Simulation summary

Task: estimate the r²SCAN result for a neutral vacant Mg site (VMg) in MgZr$_2$Rh in #99 (supercell of 32 atoms).
Answer: average outward displacement of the defect's nearest neighbors -0.005 Å and largest displacement of a host atom 0.147 Å

Task: estimate the r²SCAN result for a neutral vacant Ga site (VGa) (next to 3 N and 1 P) in Ga$_5$AlN$_3$P$_3$ in #8 (supercell of 36 atoms).
Answer: average outward displacement of the defect's nearest neighbors 0.128 Å and largest displacement of a host atom 0.396 Å

Q: What does r²SCAN give for a neutral vacant Mg site (VMg) (14-fold site) in Mg$_4$Pt$_2$PdAu in #166 (supercell of 32 atoms)?
A: The average outward displacement of the defect's nearest neighbors is -0.035 Å and the largest displacement of a host atom is 0.197 Å.

Task: estimate the r²SCAN result for a neutral vacant Sn site (VSn) in Au$_2$Cu$_2$Sn in #127 (supercell of 30 atoms).
Answer: average outward displacement of the defect's nearest neighbors -0.006 Å and largest displacement of a host atom 0.355 Å